First-principles data

OsO2 [P42/mnm], at 5 GPa by GGA-PBEsol → dilatation ΔV/V -1.586 %
rhombohedral Al4C3 [R-3m, rhombohedral], under 12 GPa pressure by GGA-PBEsol → dilatation ΔV/V -6.210 %
CNb2 [P-3m1, trigonal], under 3 GPa pressure by GGA-PBEsol → dilatation ΔV/V -1.243 %
CCaN2 [R-3m, rhombohedral], under 2 GPa pressure by GGA-PBEsol → dilatation ΔV/V -2.679 %